First-principles data

[r²SCAN+rVV10] InSe (indium monoselenide) [P4₂/m, No. 84]: volume = 35.7 Å³ per atom
[r²SCAN+rVV10] Cd2Sc2O5 [C2/m]: volume = 12.9 Å³ per atom
[r²SCAN+rVV10] VNi₃P₃ [Pmn2₁, No. 31]: volume = 12.2 Å³ per atom
[DFT (r2SCAN)] LaSn3Si3 [R-3]: volume = 24.4 Å³ per atom
[DFT (r2SCAN)] Ba3SrCa4Si4 [Pm]: volume = 32.4 Å³ per atom
[DFT (r2SCAN)] RhRu₂O₆ [C2/m, No. 12]: volume = 10.3 Å³ per atom
[r²SCAN+rVV10] NiCuAuSe [Pm, No. 6]: volume = 15.0 Å³ per atom
[r²SCAN+U] AuCrF₃ [P4/mmm, No. 123]: volume = 13.1 Å³ per atom